AlN in the amorphous state, one H2O molecule, static structure, most stable location in one simulation box, center-to-nearest-atom distance in undisturbed glass: 1.83 Å, shortest contact: H···N 1.36 Å by r2SCAN+rVV10 (remark: a learned potential made the glass; bonds of the glass change; for the intact gas, which may also react with the glass) -> 7th highest harmonic frequency from the guest-only partial Hessian 670 cm⁻¹, 8th highest harmonic frequency from the guest-only partial Hessian 450 cm⁻¹, 9th highest harmonic frequency from the guest-only partial Hessian 310 cm⁻¹
hydrogenated amorphous silicon carbonitride (SiCN:H) with 39% H (modelled as Si36N22C28H54), one Xe atom, at one cell's lowest site, centred 2.06 Å from the nearest atom of the undisturbed glass, closest contact Xe to H 2.90 Å, at rest by r2SCAN+rVV10 (remark: the glass is a bond-switching model) -> highest harmonic frequency of the guest (host atoms fixed) 60 cm⁻¹, 2nd highest harmonic frequency of the guest (host atoms fixed) 50 cm⁻¹, 3rd highest harmonic eigenfrequency of the guest with the glass immobilised 50 cm⁻¹
hybrid organosilica glass (SiCOH) with CH2 substituted for one in four bridging oxygens (simulation cell Si32C16O48H32), one Xe atom, TS structure at the bottleneck window of one cell, a ring made up of 12 Si, 3 C and 9 O, centered 1.57 Å from the nearest atom of the guest-free glass, shortest contact r(Xe···H) = 2.62 Å by r2SCAN+rVV10 (remark: the glass is a bond-switching model) -> highest harmonic frequency of the guest (host atoms fixed) 120 cm⁻¹, 2nd highest harmonic frequency of the guest (host atoms fixed) 70 cm⁻¹
F-doped silicon oxide (SiOF) with 7 at.% F (amorphous Si36F8O68 model), one H2 molecule, transition state at the bottleneck of one cell, ring of 8 Si and 8 O atoms, centered 1.83 Å from the nearest atom of the unperturbed glass, shortest contact H–F 2.09 Å by r2SCAN+rVV10 (remark: the glass is a bond-switching model) -> highest harmonic frequency of the guest (host atoms fixed) 4480 cm⁻¹, 2nd highest harmonic frequency of the guest (host atoms fixed) 570 cm⁻¹, 3rd highest harmonic eigenfrequency of the guest with the glass immobilised 470 cm⁻¹, 4th highest harmonic frequency from the guest-only partial Hessian 330 cm⁻¹, 5th highest harmonic frequency from the guest-only partial Hessian 240 cm⁻¹
ZrO2 in the amorphous state, one Ar atom, TS geometry at one supercell's bottleneck, ringed by 5 Zr and 5 O atoms and centred 1.74 Å from the nearest atom of the empty host, with a closest Ar–O contact of 2.36 Å by r2SCAN+rVV10 (remark: a learned potential made the glass; bonds of the glass change; a lower path may be missing) -> highest harmonic frequency of the guest (host atoms fixed) 360 cm⁻¹, 2nd highest harmonic frequency of the guest (host atoms fixed) 280 cm⁻¹
amorphous SiO2 (OH/Si = 1/6, modeled as Si36O75H6), one H2O molecule, static structure, most stable location in one simulation box, center-to-nearest-atom distance in undisturbed glass: 1.99 Å, shortest contact: O···H 1.74 Å by r2SCAN+rVV10 (remark: the glass is a bond-switching model) -> highest harmonic frequency of the guest (host atoms fixed) 3740 cm⁻¹, 2nd highest harmonic frequency of the guest (host atoms fixed) 3570 cm⁻¹, 3rd highest harmonic eigenfrequency of the guest with the glass immobilised 1640 cm⁻¹, 4th highest harmonic frequency from the guest-only partial Hessian 720 cm⁻¹, 5th highest harmonic frequency from the guest-only partial Hessian 560 cm⁻¹, 6th highest harmonic frequency from the guest-only partial Hessian 430 cm⁻¹
Si4O5N2 in the amorphous state, one triplet O2 molecule, at one cell's bottleneck, in a ring of 6 Si, 1 N and 5 O atoms, centred 2.01 Å from the nearest atom of the undisturbed glass, closest contact O to O 2.48 Å, at the transition state by r2SCAN+rVV10 (remark: a learned potential made the glass; the search can miss sites where the gas takes an electron or reacts) -> highest harmonic frequency of the guest (host atoms fixed) 1590 cm⁻¹, 2nd highest harmonic frequency of the guest (host atoms fixed) 310 cm⁻¹, 3rd highest harmonic eigenfrequency of the guest with the glass immobilised 290 cm⁻¹, 4th highest harmonic frequency from the guest-only partial Hessian 240 cm⁻¹, 5th highest harmonic frequency from the guest-only partial Hessian 190 cm⁻¹
Si42C10O64 model of amorphous silicon oxycarbide containing 9 at.% carbon and no hydrogen, one HF molecule, static structure, most stable location in one simulation box, center-to-nearest-atom distance in undisturbed glass: 2.62 Å, shortest contact: H···O 1.69 Å by r2SCAN+rVV10 (remark: the glass is a bond-switching model; for the intact gas, which may also react with the glass) -> highest harmonic frequency of the guest (host atoms fixed) 3430 cm⁻¹, 2nd highest harmonic frequency of the guest (host atoms fixed) 810 cm⁻¹, 3rd highest harmonic eigenfrequency of the guest with the glass immobilised 680 cm⁻¹, 4th highest harmonic frequency from the guest-only partial Hessian 220 cm⁻¹, 5th highest harmonic frequency from the guest-only partial Hessian 170 cm⁻¹, 6th highest harmonic frequency from the guest-only partial Hessian 110 cm⁻¹
hydrogenated amorphous silicon-carbon alloy (a-SiC:H) with 42 at.% H (model composition Si40C44H60), one CH4 molecule, at the saddle point for passage through one cell's bottleneck, whose centre lies 1.55 Å from the closest atom of the undistorted glass network, closest approach 1.59 Å between H and H by r2SCAN+rVV10 (remark: the glass is a bond-switching model) -> 13th highest harmonic frequency from the guest-only partial Hessian 290 cm⁻¹, 14th highest harmonic frequency from the guest-only partial Hessian 230 cm⁻¹
organosilicate glass (SiCOH) with CH3/Si = 1/3 (Si30C10O55H30 model), one CH4 molecule, at the saddle point for passage through one cell's bottleneck, whose centre lies 1.27 Å from the closest atom of the undistorted glass network, closest approach 2.01 Å between H and H by r2SCAN+rVV10 (remark: the glass is a bond-switching model) -> 13th highest harmonic frequency from the guest-only partial Hessian 180 cm⁻¹, 14th highest harmonic frequency from the guest-only partial Hessian 130 cm⁻¹
porous OSG low-k dielectric (SiCOH) with Si:CH3 = 3:2 (represented by Si27C18O45H54), one triplet O2 molecule, transition state at a single cell's bottleneck: centre to nearest atom of the empty glass 3 Å, shortest guest–glass separation O···H 2.84 Å by r2SCAN+rVV10 (remark: the glass is a bond-switching model; the search can miss sites where the gas takes an electron or reacts; a lower path may be missing; the top is approximate, as no saddle converged) -> highest harmonic frequency of the guest (host atoms fixed) 1640 cm⁻¹, 2nd highest harmonic frequency of the guest (host atoms fixed) 50 cm⁻¹, 3rd highest harmonic eigenfrequency of the guest with the glass immobilised 40 cm⁻¹
hydrogen-containing amorphous carbon (36 at.% H, cell formula C96H54), one He atom, static structure, most stable location in one simulation box, center-to-nearest-atom distance in undisturbed glass: 2.65 Å, shortest contact: He···H 2.65 Å by r2SCAN+rVV10 (remark: the glass is a bond-switching model) -> highest harmonic frequency of the guest (host atoms fixed) 120 cm⁻¹, 2nd highest harmonic frequency of the guest (host atoms fixed) 60 cm⁻¹